Simulation summary

orthorhombic GdPoAt (No. 59) was studied in r²SCAN+rVV10, where its valence band DOS mass equals 1.2 m_0, its N_v at 300 K equals 3.4e+19 per cm³ and its splitting between the top valence band and the next same-spin band equals 0.06 eV. Within r²SCAN, monoclinic Sb3O4F (No. 9) is found to have a valence band DOS mass of 7.7 m_0, a N_v at 300 K of 5.4e+20 per cm³ and an energy separation ΔE to the next valence band of 0.45 eV. Within r²SCAN+rVV10, GaUI6 (C2/m) is found to have a valence band DOS mass of 3.0 m_0, a N_v at 300 K of 1.3e+20 per cm³ and a splitting between the top valence band and the next same-spin band of 0.13 eV. monoclinic metatelluric acid (H2TeO4) (No. 7) was studied in r²SCAN+rVV10, where its valence band DOS mass equals 2.6 m_0, its N_v at 300 K equals 1.1e+20 per cm³ and its energy separation ΔE to the next valence band equals 0.47 eV.